step in which adsorbed C₂H₅ and adsorbed O react to give adsorbed C₂H₄ and adsorbed OH on Mo(110)
functional: RPBE//rev-vdW-DF2
remark: not checked against measurements
surface reaction energy ΔE, each adsorbate in its own cell: 0.68 eV

gaseous TiHF2, name: difluorohydridotitanium
functional: binary-encounter-Bethe (BEB) theory on Hartree-Fock orbitals with an ωB97M-V threshold
remark: not checked against measurements; Hartree-Fock's electronic state may differ from DFT's
total electron-impact ionization cross section at 10 eV: 0.0411 Å²
total electron-impact ionization cross section at 12 eV: 0.202 Å²
total electron-impact ionization cross section at 15 eV: 0.590 Å²
total electron-impact ionization cross section at 20 eV: 1.43 Å²
total electron-impact ionization cross section at 30 eV: 3.10 Å²
total electron-impact ionization cross section at 50 eV: 4.63 Å²

amorphous In-Ga-Zn-O (In:Ga:Zn = 3:2:1), In atom (neighbours O at 2.04, 2.05, 2.05 and 2.12 Å; nearest metal Ga at 3.28 Å; 2.5 Å from the defect) at an O vacancy (charge +1; the missing O was bonded to 3 In and 1 Ga; nearest metals In at 1.9 Å, In at 2.3 Å, In at 2.5 Å, Ga at 2.8 Å and In at 3.8 Å)
functional: HSE06 on r2SCAN geometries
remark: not checked against measurements; a learned potential made the glass; it may ionize in a larger cell; this method's Ga and In couplings were 30 to 70% too small in two measured radicals; the isotropic part lacks core polarization; this form is never the stable one in HSE06
isotropic hyperfine constant A_iso of ¹¹⁵In: 257 MHz
A_min(¹¹⁵In) (hyperfine principal value of smallest magnitude): 249 MHz
¹¹⁵In hyperfine coupling tensor principal component (intermediate in magnitude): 251 MHz
principal hyperfine parameter A_ii of ¹¹⁵In (largest in magnitude): 270 MHz

polar o-ZrO₂ with 3.12% of the cations replaced by Be and 1.56% of the O sites left vacant as compensation, (001) film with ε_xx = ε_yy = +2% in the film plane, one quasirandom Zr₃₁BeO₆₃ supercell, monodomain, index 1 for the long axis, index 3 for the polarization direction relative to fluorite
functional: r2SCAN
remark: not checked against measurements
elastic tensor component C44: 72 GPa
elastic tensor component C55: 37 GPa
elastic tensor component C66: 77 GPa

pre-reactive complex for the silylation reaction Ta(CH₃)₃Cl₂ + Si₂H₆ → Ta(SiH₃)(CH₃)₃Cl + SiH₃Cl in the gas phase, singlet spin state
functional: r2SCAN-D4//ωB97X-D3(BJ)
remark: not checked against measurements
relative enthalpy at 298 K (vs. separated reactants): -5.4 kJ/mol

cobalt disilicide (CoSi₂) (Fm3̄m, No. 225), randomly distributed P_Si substitutional defects, 4% of Si sites, equivalent to 2.9 per 100 total lattice sites
functional: PBEsol
Fermi-level DOS per atom: 0.30 states/(eV atom)

the aqueous equilibrium [Ag(H2O)5]⁺ + C2H3N3 ⇌ [Ag(C2H3N3)(H2O)2]⁺ + 3 H2O, ligand, in any protonation state: 1,2,4-triazole
functional: ωB97M-V/C-PCM//B3LYP-D4 with no outer waters
remark: the same calculation in ωB97M-V/SMD missed its lab check; a structure keeps a stray imaginary mode
common logarithm of the equilibrium binding constant at 25 °C: 3.4

electron-impact fragmentation of SbO₂Cl gas into the cation SbOCl⁺ and the atomic anion O⁻
functional: PBE0-D3(BJ)//ωB97X-D3(BJ)
remark: not checked against measurements
reaction threshold energy from thermochemistry at 0 K: 10.56 eV

Co(0001) with an adatom, reaction Co(HCOO)* → Co(HCOO)(g) at the added Co atom (originally bonded to 3 Co), lateral cell area of 1.31 nm²
functional: r2SCAN+rVV10
remark: not checked against measurements; a state may be metastable
energy cost of releasing the etch product from the surface into the gas phase: 4.51 eV

N on O's site in amorphous In-Ga oxide (In:Ga = 1:5), at an O site originally bonded to Ga at 1.84 Å, Ga at 1.90 Å, Ga at 1.98 Å, Fermi level at the conduction band minimum, against ½N2 and ½O2
functional: HSE06
remark: a learned potential made the glass; not checked against measurements, and a related check on crystals missed; one site in one model; includes a lasting rearrangement of the glass
defect formation energy, q = -1: 3.41 eV

pristine C54 TiSi₂(001), surface Ti atom (bonded to 7 Si, and to O of the adsorbate; level with the adsorbate-free surface's top heavy atom; one of 2 alike) beside reacted H2O2 (split into OH (on Ti) and OH (on Si and Ti)), adsorbate coverage of 0.64 per nm²
functional: RPBE ΔSCF on r2SCAN+rVV10 geometries
remark: its lab check passed, but had no case like this; the thin slab distorts; the surface is metastable, as it has a lower form; other products may be lower
XPS chemical shift of Ti 2p3/2 from the substrate component: 0.66 eV

otherwise H-terminated Si(001)-2×1, band of the Si-H stretch of SiH bonded to three Si (2 modes per cell) at the reacting site after the step Cl* + H* → HCl(g) (with one atom from each of two neighbouring top atoms that aren't dimerised (SiH-Cl and SiH-H); each site atom also has an outer H), lateral cell size 2.4 nm²
functional: rev-vdW-DF2
remark: not checked against measurements; the product may have lower forms
infrared intensity per cell for polarization perpendicular to the surface: 34 km/mol